First-principles data

According to SG4, MoW2S4Te2 (Cm, No. 8) has a harmonic mean of the directional hole effective masses of 0.939 mₑ.
At the SG4 level, ordered In0.7Ga0.1Al0.2P0.6As0.4 (C2, No. 5) shows a harmonic mean of the directional hole effective masses of 0.137 mₑ and a mixing enthalpy with respect to I-4m2 In4AlP3As2 and I-4m2 Ga4AlP3As2 of 4.554 meV/atom.
At the r2SCAN+D3(BJ) level, GaS (C2/m, No. 12) shows a harmonic mean of the directional hole effective masses of 0.777 mₑ.
At the MS2 level, HfCu2Se2S (P21/m, No. 11) shows a harmonic mean of the directional hole effective masses of 0.407 mₑ.
At the DFT (LDA) level, Cu2HPS4 (P1) (remark: doubtful) shows a harmonic mean of the directional hole effective masses of 1.033 mₑ.
According to DFT-PBEsol, Ge4Se7O (P1, No. 1) has a harmonic mean of the directional hole effective masses of 0.525 mₑ and a mixing enthalpy with respect to P41212 GeO2 and P41212 GeSe2 of 37.34 meV/atom.
According to DFT-r2SCAN, Cd3ZnSTe3 (Amm2) has a harmonic mean of the directional hole effective masses of 0.204 mₑ, a G_Hill of 16.22 GPa, a Young's modulus (Voigt–Reuss–Hill average) of 43.43 GPa, a Voigt-Reuss-Hill Poisson ratio ν_VRH of 0.338, a polycrystalline longitudinal sound velocity of 3.467 km/s and a transverse elastic wave velocity in the polycrystal of 1.714 km/s.
At the r2SCAN+D3(BJ) level, Zr4N4BrClI2 (Fmm2) (remark: doubtful) shows a harmonic mean of the directional hole effective masses of 0.468 mₑ.
According to MGGAC, BeCN2 (I-4m2, No. 119) (remark: doubtful) has a harmonic mean of the directional hole effective masses of 0.782 mₑ.
At the mBJ level, CaAg2SiS4 (I222) shows a harmonic mean of the directional hole effective masses of 0.481 mₑ and a median ħω of optical transitions of 6.863 eV.
According to r2SCAN+D3(BJ)-ATM, ordered W0.25Mo0.75SeTe (Cm, No. 8) has a harmonic mean of the directional hole effective masses of 1.075 mₑ.
According to r2SCAN+rVV10, Cd3Hg2S3Se2 (C2) has a harmonic mean of the directional hole effective masses of 0.174 mₑ.